DFT results

A sheet of IrCo3Te8 in C2/m (2 layers) was studied in r2SCAN+rVV10, where its density of states within about 0.2 eV of the Fermi level equals 0.461 states/eV per atom.

TiCu4Te4 in I-42m was studied in HSE06 hybrid DFT, where its volume equals 24.1 Å³ per atom.